| Formula | Symmetry | Case | Functional | Remark | Result |
|---|---|---|---|---|---|
| (101) surface of α-cristobalite SiO2 with a single-silanol density of 4.9 nm⁻² | - | C atom (in C8H11O2Si; bonded to 3 H and O; one of 2 alike) of the adsorbed product of the step O-H* + SiPh(OMe)3 → O-SiPh(OMe)2* + MeOH, coverage = 0.61/nm2 | HSE06 ΔSCF on r2SCAN+rVV10 geometries | not checked against measurements; the product may have lower forms | core-level C 1s binding-energy shift (relative to C bonded to 3 H and O in gaseous SiPh(OMe)3) 0.02 eV |
| clean Cu(111) | - | inhibitor layer of hexanethiol (bound by HexSH → C6H13S* + ½ H2), lateral cell area: 1.48 nm² | RPBE//r2SCAN+rVV10 | r2SCAN+rVV10 missed its lab check on layers' densities and losses | stepwise reaction energy per added molecule for a coverage increase from 0 to 0.7 molecules/nm² -0.01 eV; stepwise reaction energy per added molecule for a coverage increase from 0.7 to 1.3 molecules/nm² 0.07 eV; stepwise reaction energy per added molecule for a coverage increase from 1.3 to 2 molecules/nm² 0.80 eV; stepwise reaction energy per added molecule for a coverage increase from 2 to 2.7 molecules/nm² -0.34 eV; stepwise reaction energy per added molecule for a coverage increase from 2.7 to 3.4 molecules/nm² -0.20 eV; stepwise reaction energy per added molecule for a coverage increase from 3.4 to 4 molecules/nm² 0.48 eV |
| hydroxylated (-111) surface of monoclinic ZrO2 with 4.5 bridging OH groups per nm² | - | O atom (in C6H18N3O3Zr; bonded to C and O) of the adsorbed product of the step O-Zr(NMe2)3* + O3 → O-Zr(NMe2)2(NMeCH2-OOOH)* (earlier: Zr(NMe2)4 binds at O-H and loses NMe2 as HNMe2), coverage = 0.75/nm2 | r2SCAN on r2SCAN+rVV10 geometries | the product may have lower forms | net Bader charge of the oxygen atom in the ground state -0.59 e |
| Ca2MgPt2 | Immm | r2SCAN structure, axes a < b < c | r2SCAN + spin-orbit coupling + Boltzmann transport with a constant mean free path | the same calculation in r2SCAN missed its lab check; a component's sign depends on the scattering that is assumed | ordinary Hall coefficient for B ∥ a and ωcτ ≪ 1 at 295 K (RH < 0 for electrons) -0.240 ×10⁻¹⁰ m³/C; ordinary Hall coefficient R0 at 295 K in a weak field parallel to b (negative for electron-like carriers) -2.32 ×10⁻¹⁰ m³/C; ordinary Hall resistivity per unit field ρH/B at 295 K for weak B along c (negative for electron-like conduction) -1.06 ×10⁻¹⁰ m³/C; ordinary ⟨RH⟩ (295 K, B → 0, orientation average) -1.21 ×10⁻¹⁰ m³/C |
| gas-phase electron-impact dissociative ionization RhCl(CO)2 + e⁻ → Cl⁺ + Rh(CO)2 + 2e⁻ | - | - | CCSD(T)//ωB97X-D3(BJ) | not checked against measurements | reaction threshold energy from thermochemistry at 0 K 16.64 eV |
| aqueous cleavage of the Si-Si bond of SiH(OH)-SiH2 in the ring SiH(OH)(SiH2)3 (a cluster model of amorphous silicon) by HF | - | plus 3 explicit H2O, etchant conc. 1 M, proceeding associatively | r2SCAN-D4/SMD//B3LYP-D4 | this method missed its lab check; in ωB97M-V/SMD it lies below a neighboring minimum, so is no barrier from that side | free energy of the H-transfer transition state TS3 relative to the isolated reactants at 25 °C 3.6 kJ/mol |
| stepped silicon (001)-(2×1) surface, rebonded SB edge structure, all other surface sites capped by H | - | reaction SiH2Cl2(g) → SiH2Cl* + Cl* (dissociative adsorption; SiH2Cl goes to the Ge atom and Cl to the Si atom) at two neighbouring rebonded atoms at a step's foot (bare Si and bare Ge), 4.73 nm² slab cell | transition-state theory on rev-vdW-DF2//r2SCAN+rVV10 | r2SCAN+rVV10 missed its lab check on barriers; a barrierless path may exist | log10 of the rate coefficient in s⁻¹ for crossing the barrier out of the adsorbed state at 1000 °C 11.5 |
| wurtzite GaN with La on 8.33% of the cation sites | - | (0001) film at -3% biaxial strain, one quasi-random Ga44La4N48 cell | r2SCAN+rVV10 | - | crystallographic density 6.461 g cm⁻³; effective polar phonon frequency perpendicular to c 529 cm⁻¹; effective polar phonon frequency parallel to c 505 cm⁻¹ |
| decomposition of surface-bound CH3NCCH to surface-bound CH2NCCH and hydrogen adatom on Ru(10-11) | - | - | rev-vdW-DF2 | this method missed its lab check | activation energy from the adsorbed reactant 0.74 eV |
| Ir(111) slab with a p(2×2) array of O adatoms in threefold fcc positions (¼ monolayer) | - | Ti atom (bonded to 4 Cl, and to O of the surface) of intact adsorbed TiCl4, coverage = 0.98/nm2 | RPBE ΔSCF on r2SCAN+rVV10 geometries | not checked against measurements; less sure for a transition metal in a compound | Ti 2p3/2 chemical shift from titanium bonded to 4 Cl in the free TiCl4 molecule, vacuum-referenced by adding the adsorbate-free surface's work function -3.50 eV |
| β-Si3N4(0001) with 6.0 NH2/nm² and 6.0 NH/nm² | - | band of the wag of NH2 bonded to Mo and Si (mixed with the twist of NH2 bonded to Mo and Si; one mode per cell) at the reacting site after the step Mo(CO)6 → Mo(CO)5* + CO, lateral cell size 1.5 nm² | GGA-PBEsol | not checked against measurements; the product may have lower forms | infrared intensity per cell for polarization perpendicular to the surface 43 km/mol |
| alpha-Al2O3 | R-3c | Ge on Al's site next to a vacancy of O, charge +1, atom: Al with 5 O at 1.83 to 1.93 Å, 2.0 Å from the defect | r2SCAN meta-GGA | - | net Bader charge on Al in the ground state 2.48 e; Δq_Bader(Al) relative to the pristine bulk -0.04 e |
| aqueous cleavage of the Sn-O bond of Sn(OH)3-OIn(OH)2(H2O) (a cluster model of an oxide of In, Ga, Zn or Sn, such as IGZO or ITO) by HF with H3O⁺ | - | 3 additional explicit water molecules, 1 M preassociated etchant, incoming ligand binds to the metal first | ωB97M-V/SMD//B3LYP-D4 | this method missed its lab check; the metal has fewer neighbors than in many solids, so may react far more easily than its film; the metal may hold too few waters; ωB97M-V's barriers on metals are below measured ones; forms with a further bridge, which can be much lower, were left out | ΔG‡(25 °C, largest rise from reactants or any earlier minimum) 54.2 kJ/mol; log10 of the reaction rate per bond in 1/s from the Eyring equation at 25 °C with the preassociated etchant complex at 1 M 3.3 |
| am-InGaZnO4 | - | O atom (neighbours In at 2.10 Å (which has 5 O), In at 2.13 Å (5 O), In at 2.18 Å (6 O); 2.51 Å from the defect) at interstitial H (charge -1; as H on metal; nearest metals Zn at 1.7 Å, Zn at 1.7 Å, Ga at 2.2 Å, In at 2.8 Å and In at 3.0 Å) | r2SCAN meta-GGA | such values missed their lab check; a learned potential made the glass; usually not the lowest form at this charge; the sign means little, as η is near 1 | C_Q(¹⁷O) -5.60 MHz; electric field gradient asymmetry parameter 0.96 |
| amorphous In-Ga-Zn oxide (In:Ga:Zn = 1:2:1) | - | Ga atom (bonded to 4 O; 3.44 Å from the defect) at an O vacancy holding one H (charge -1; as H on metal; the missing O was bonded to 1 In, 2 Ga and 1 Zn; nearest metals Ga at 1.6 Å, In at 1.8 Å, Ga at 2.1 Å, Zn at 2.6 Å and Zn at 3.6 Å) | r2SCAN meta-GGA | such values missed their lab check; a learned potential made the glass; metals trap two of the electrons, and in HSE06 such forms are almost never as stable as charge +1 | ⁷¹Ga NMR quadrupolar coupling parameter C_Q -24.1 MHz; electric field gradient asymmetry parameter 0.75 |
| am-Ga2O3 | - | O atom (bonded to 3 Ga; 3.84 Å from the defect) at interstitial H (charge -1; as a hydroxyl; nearest metals Ga at 2.4 Å, Ga at 2.4 Å, Ga at 2.8 Å, Ga at 3.2 Å and Ga at 3.4 Å) | HSE06 on r2SCAN geometries | such values missed their lab check; a learned potential made the glass; metals trap two of the electrons, and in HSE06 such forms are almost never as stable as charge +1; includes a lasting rearrangement of the glass | C_Q(¹⁷O) 4.93 MHz |
| H-passivated Si(100)-2×1 with each dimer atom bonded to one H | - | reaction Si-H* + TiBr4 → Si-Br* + TiHBr3, 1.18 nm² surface unit cell, gas-phase pressure of 10 Pa | transition-state theory on r2SCAN+rVV10 | this method missed its lab check on sticking probabilities | base-10 logarithm of the per-site net rate in s⁻¹ at 150 °C, assuming no competing reactions -9.4; base-10 logarithm of the per-site net rate in s⁻¹ at 250 °C, assuming no competing reactions -7.7; base-10 logarithm of the per-site net rate in s⁻¹ at 350 °C, assuming no competing reactions -6.6; base-10 logarithm of the per-site net rate in s⁻¹ at 450 °C, assuming no competing reactions -5.7 |
| BH2N(CH3)2 on Mo(110) | - | - | detailed balance with unit sticking on r2SCAN+rVV10//rev-vdW-DF2 | the same calculation in rev-vdW-DF2 missed its lab check on binding energies | log₁₀ of the desorption rate coefficient in s⁻¹ at 200 °C -11.3; log₁₀ of the desorption rate coefficient in s⁻¹ at 300 °C -6.2; log₁₀ of the desorption rate coefficient in s⁻¹ at 400 °C -2.6 |
| Co on Ag(100) in pseudomorphic registry | - | - | RPBE | the same calculation in r2SCAN+rVV10 missed its lab check on wetting | energy cost per film atom of growing monolayer 1 from strain-free bulk metal (negative when wetting is favoured) 1.54 eV; incremental formation energy per atom of layer 2 vs. unstrained bulk metal -0.26 eV; incremental formation energy per atom of layer 3 vs. unstrained bulk metal 0.27 eV; Δγ for the first monolayer, bulk-metal reference 2.79 J m⁻²; −E_ads per atom for the first monolayer, relative to free atoms (positive = bound) 2.81 eV; energy per atom to bury the first monolayer beneath the top substrate layer -0.50 eV |
| non-polar Pbcn phase of HfO2 with 6.25% of the cations replaced by Co and 3.12% of the O sites vacant for charge compensation | - | stress-free, Hf30Co2O62 SQS supercell, one configuration | r2SCAN+rVV10 | not checked against measurements | energy relative to the polar o-phase (Pca2_1) 94.9 meV per formula unit |
| Pd9Si2 | Pnma | - | rev-vdW-DF2 | - | ω_max (no LO–TO splitting) 387 cm⁻¹; ZPE 0.030 eV per atom; S_vib at 298 K per mole of formula units 386.2 J/(mol K) |
| tetragonal (P42/nmc) ZrO2 with N on 3.12% of the anion sites and compensating vacancies on 1.56% of the O sites | - | clamped to the polar phase's (111) plane at +2% biaxial strain, in its own lowest orientation, Zr32O61N2 cell | HSE06 on r2SCAN+rVV10 geometries | not checked against measurements; the tetragonal cell is distorted, and is tetragonal only on average | theoretical band gap (counting any defect levels) 4.99 eV |
| one Co atom on free-standing monolayer h-BN with a four-atom hole (one N and its three neighbours) | - | where it lands, in a periodic sheet of 68 atoms | HSE06+rVV10 on r2SCAN+rVV10 geometries | - | HOMO level, with the atom-side vacuum level as zero -6.53 eV; energy of the lowest unoccupied state referenced to the atom-side vacuum level -4.68 eV |
| gas-phase reaction Cu(hfac)(SMe2) → Cu(hfac) + Me2S | - | hfac: hexafluoroacetylacetonato | r2SCAN-D4//PBE0-D3(BJ) | this method missed its lab check | bond dissociation enthalpy at 298 K 168.8 kJ/mol |
| gas-phase oxidative addition Ru(CH3)Cp(CO) + SiH2Cl2 → RuH(SiHCl2)(CH3)Cp(CO) | - | - | PW6B95-D3(BJ)//ωB97X-D3(BJ) | the same calculation in ωB97M-V missed its lab check on transition metals' reaction enthalpies; the bond is only partly broken in the product | ΔH_rxn at 298 K -170.9 kJ/mol |
| amorphous HfO2 surface bearing 6.7 OH groups per nm² | - | reaction HfCl4 → HfCl3* + Cl* at a full inhibitor layer of benzenethiol (bound by PhSH + OH* → C6H5S* + H2O; 4.2 per nm²), less one molecule per cell,, lateral cell area: 1.19 nm² | ωB97M-V//r2SCAN+rVV10 | not checked against measurements; one patch of a glass that a learned potential made | ΔE_rxn (separated reactants → adsorbed products) -0.84 eV |
| MoS2 monolayer with an Cl adatom density of 2.9 nm⁻² | - | lateral cell area of 1.40 nm² | r2SCAN+rVV10 | a rebuilt layer, which a real surface needn't reach; from a provisional projection; this coverage is unstable against its neighbours, or a lower structure was missed | avg. ICOHP (Mo–S back bonds, intact), before modification, surface Mo binding 1 added Cl -3.46 eV; average Mo-S back-bond ICOHP after surface modification (unbroken bonds, surface Mo with 1 added Cl) -3.61 eV |
| 2H-MoSe2 (P63/mmc) with Re on 2% of the Mo sites (3.2×10²⁰ cm⁻³) | - | bulk layered crystal, periodic array of neutral dopants, at the undoped r2SCAN+rVV10 lattice, no spin-orbit coupling | LAK on r2SCAN+rVV10 geometries | not checked against measurements | folding-corrected band slope dE/dk at the Fermi surface relative to the undoped band's 0.99; unfolded spectral weight at the Fermi wave vector kF 93 %; relative Re weight in the band's Fermi-surface states 4.3 %; pre-doping band weight on the replaced atom at EF 1.5 % |
| Au self-diffusion along the Σ11 (113)[1-10] symmetric tilt grain boundary in fcc Au | - | - | RPBE | the same calculation in r2SCAN missed its lab check | migration activation energy of Au monovacancies along [1-10] 0.14 eV; migration activation energy of Au monovacancies along [33-2] 0.40 eV |
| In-Ga-Zn oxide (amorphous, 3:1:1 metal atomic ratio) | - | O atom (neighbours In at 2.08 Å (which has 5 O), In at 2.11 Å (6 O), In at 2.16 Å (5 O)), defect-free quenched configuration #3, spectral broadening 1 eV, measured ZnO peak used as the energy calibration standard | r2SCAN with a full core hole | not checked against measurements; a learned potential made the glass | maximum cross-section σ_max of the 1st of 3 O K-edge absorption peaks 0.96 Mb; O K-edge XANES peak height (absolute cross section, 2nd of 3 peaks) 1.02 Mb; absolute height of the 3rd of 3 oxygen K-edge absorption peaks 0.37 Mb |
| In-Ga-Zn oxide (amorphous, 4:1:1 metal atomic ratio) | - | H atom (neighbours In at 1.80 Å (which has 4 O), In at 2.29 Å (5 O); nearest O at 2.64 and 2.67 Å) at an O vacancy holding two H (charge +2; as one H on metal and a hydroxyl; the missing O was bonded to 2 In, 1 Ga and 1 Zn; nearest metals In at 1.6 Å, Ga at 2.4 Å, In at 2.5 Å, Zn at 2.8 Å and In at 3.7 Å) | r2SCAN meta-GGA | such values missed their lab check, which had only other elements; a learned potential made the glass | ²H quadrupole coupling C_Q (eQV_zz/h) 0.050 MHz; electric field gradient asymmetry parameter 0.18 |
| cubic zinc-blende GaN with 50% of the cations substituted by In | - | stress-free, Ga24In24N48 SQS supercell, one configuration | r2SCAN+rVV10 | - | Q_Bader(Ga), mean 1.64 e; Q_Bader(In), mean 1.54 e; Q_Bader(N), mean -1.59 e |